DFT results

Calculations on cubic AgBSi$_{4}$N$_{4}$ in P-43m, no. 215 with rMGGAC yield an average electron effective mass of 0.49 m0.
Calculations on triclinic Sn$_{2}$TiGe$_{3}$Se$_{12}$ in P1, no. 1 with GGA-PBEsol yield an average electron effective mass of 1.23 m0.
Calculations on C in C2/m (+1% uniaxial strain along [100]) with vdW-DF2 yield an average electron effective mass of 0.48 m0. In the lab, unstrained C (diamond, Fd-3m) shows an electron mass of 0.386 m_e (single crystal, conductivity, time-resolved cyclotron resonance).
Calculations on cubic NaCa$_{4}$Ta$_{3}$O$_{12}$ in Im-3m, no. 229 with r²SCAN+rVV10 yield an average electron effective mass of 0.71 m0.
Calculations on rhombohedral BaCaBiBr in R-3m, no. 166 with TASK yield an average electron effective mass of 0.85 m0.
With rev-vdW-DF2, we obtain for monoclinic ZrHf$_{3}$SSe$_{7}$ in Cm, no. 8 (remark: doubtful: the gap is so narrow that the bands may be inverted) an average electron effective mass of 0.44 m0.
Calculations on monoclinic C$_{4}$H$_{12}$CuN$_{2}$O$_{4}$ in P2$_{1}$/c, no. 14 with r²SCAN+D3(BJ) (remark: doubtful: two programs disagree under rVV10) yield an average electron effective mass of 4.80 m0.
With r²SCAN, we obtain for Al2Sc3Ga2N7 in I4mm an average electron effective mass of 0.26 m0.
With r²SCAN, we obtain for Au2CdGeS4 in Pmn21 (+1.6% biaxial strain in the (100) plane) an average electron effective mass of 0.46 m0.
With HSEsol, we obtain for rhombohedral YCr$_{2}$AlO$_{6}$ in R3, no. 146 (remark: doubtful) an average electron effective mass of 1.57 m0.
With mBJ, we obtain for rhombohedral magnesium cyanamide in R-3m, no. 166 (-1.5% (11-20) biaxial strain, out-of-plane dimension fixed) (remark: doubtful) an average electron effective mass of 1.00 m0.
With GGA-PBEsol, we obtain for tetragonal lanthanum copper oxyselenide in P4/nmm, no. 129 an average electron effective mass of 0.57 m0.
Calculations on FeGa3 in P42/mnm with GGA-PBEsol yield an average electron effective mass of 0.89 m0.
With mBEEF, we obtain for tetragonal HoY$_{2}$O$_{4}$I in P4/mmm, no. 123 an average electron effective mass of 0.92 m0.
Calculations on monoclinic YbYO$_{4}$ in Cm, no. 8 with TM (remark: doubtful) yield an average electron effective mass of 1.04 m0.
Calculations on orthorhombic aluminum tetraoxycarbide in Cmc2$_{1}$, no. 36 (shear strain of +6.75% between the [010] and [100] directions) with HSE yield an average electron effective mass of 0.39 m0.